Within DFT-r2SCAN, Ag₃Cd₂SbO₆ [C2/m] is found to have a shear modulus (VRH average) of 26.03 GPa, a Hill-averaged Young's modulus of 72.46 GPa, a Poisson's ratio νH in the Hill approximation of 0.392, a vL (polycrystal) of 4.556 km s⁻¹ and a speed of sound (shear waves, polycrystal) of 1.920 km s⁻¹.

Ca₈Pt [Fm3̄m] was studied in PET-OMat-S (machine-learned potential), where its shear modulus (VRH average) equals 9.44 GPa, its Hill-averaged Young's modulus equals 24.33 GPa, its C11 equals 27.65 GPa, its C12 equals 14.88 GPa, its C44 equals 12.27 GPa and its Poisson's ratio νH in the Hill approximation equals 0.288.

CsPCl₆ [F4̄3m] was studied in DFT-r2SCAN, where its shear modulus (VRH average) equals 2.21 GPa, its Hill-averaged Young's modulus equals 5.93 GPa, its C11 equals 7.79 GPa, its C12 equals 5.36 GPa and its C44 equals 3.29 GPa.

Within EAM (force field), NiCu₄ [I4/mmm] is found to have a shear modulus (VRH average) of 57.44 GPa, a Hill-averaged Young's modulus of 150.7 GPa, a C11 of 236.2 GPa, a C12 of 57.19 GPa, a C13 of 111.3 GPa and a C33 of 168.8 GPa.